formula  symmetry  system  method  average DOS within approximately ±0.2 eV of the Fermi level [states/eV per atom]
BaMo3Se3  P6_3/m, #176  (10-10) face, t_film = 7.7 Å  vdW-DF3-opt1  0.407
CGe3Si3Sn  R3m, #160  (11-20) face, t_film = 7.6 Å  PBEsol  0.242